DFT results

crystal; system; theory; remark; ¹⁷O quadrupole coupling constant (C_Q) [MHz]; EFG asymmetry parameter η
amorphous InGaZnO4; "O atom (bonded to 2 In and 1 Ga; 3.65 Å from the defect) at an O vacancy holding two H (charge +2; as one H on metal and a hydroxyl; the missing O was bonded to 2 In and 1 Zn; nearest metals In at 2.0 Å, In at 2.3 Å, Zn at 2.7 Å, Ga at 3.4 Å and Ga at 3.6 Å)"; r2SCAN; "such values missed their lab check; a learned potential made the glass; the structure isn't a minimum in HSE06"; 6.42; 0.32